First-principles data

Task: estimate the r2SCAN result for monoclinic Cd<sub>4</sub>Pt<sub>4</sub>Si<sub>3</sub>Ge (Pm).
Answer: formation energy -0.4 eV per atom

Q: What does r2SCAN give for trigonal Nb<sub>4</sub>Mo<sub>3</sub>Ru<sub>2</sub> (P-3m1)?
A: The formation energy is -0.2 eV per atom.

Q: What does LDA give for Co2AgSn4 (R-3m) (remark: doubtful: it includes the strain energy of another functional's geometry)?
A: The formation energy is 0.0 eV per atom.

Q: What does SG4 give for tetragonal HgZnSTe (P-4m2)?
A: The formation energy is -0.3 eV per atom.

Q: What does LDA give for TaWS3Se (Pm) (remark: doubtful: it includes the strain energy of another functional's geometry)?
A: The formation energy is -1.0 eV per atom.

Task: estimate the LDA result for orthorhombic Li<sub>2</sub>ZrCoCu<sub>2</sub>Al<sub>3</sub> (Amm2) (remark: doubtful: it includes the strain energy of another functional's geometry).
Answer: formation energy -0.3 eV per atom

Q: What does LDA give for tetragonal VCr<sub>2</sub> (I4/mmm) (remark: doubtful: it includes the strain energy of another functional's geometry)?
A: The formation energy is -0.1 eV per atom.

Q: What does LDA give for trigonal InAlSbAs (P3m1) (remark: doubtful: it includes the strain energy of another functional's geometry)?
A: The formation energy is -0.2 eV per atom.

Q: What does r2SCAN give for orthorhombic HfNb<sub>2</sub>Zr<sub>3</sub>GeSi<sub>2</sub> (Amm2)?
A: The formation energy is -0.6 eV per atom.

Q: What does vdW-DF give for orthorhombic Cd<sub>5</sub>ZnS<sub>4</sub>Se<sub>2</sub> (Pmm2)?
A: The formation energy is -0.8 eV per atom.

Task: estimate the r2SCAN+rVV10 result for Hf4Zr2C3O2 (C2) (remark: doubtful: it includes the strain energy of another functional's geometry).
Answer: formation energy -1.7 eV per atom

Task: estimate the HSE06 result for trigonal HfNi<sub>2</sub>As<sub>2</sub> (P-3m1) (remark: doubtful: it includes the strain energy of another functional's geometry).
Answer: formation energy -0.7 eV per atom